Computed values

compound, functional, remark, formation energy with SiH4(g) and H2(g) as reference states [eV]
SiH3SiHSiH3 on the mixed cobalt/silicon-terminated CoSi2 (110) surface, RPBE//rev-vdW-DF2, "the same calculation in rev-vdW-DF2 missed its lab check; an adsorbate has partly split; some starts fell apart, so it may be short-lived", -1.00